DFT results

Within r²SCAN+D3(BJ), As substituting for Se (next to 3 Sn) in HfSnS2Se2 in P3m1 (1 in 8) is found to have a cell parameter a of 3.696 Å, a c lattice constant of 12.37 Å, a mean distance between the dopant and its 3 nearest neighbours of 2.710 Å and a relative change in mean atomic volume of -0.110 %.